Simulation summary

Within DFT-r2SCAN, the W-Cl pair (W on Cu's site and Cl on Cu's site) in Cu (Fm-3m) (108-site supercell, 4.92 Å apart, on lattice sites 5.05 Å apart, sharing 1 host neighbour) is found to have a minimum Cl-Cu distance of 2.41 Å and a Cl off-site displacement of 0.15 Å.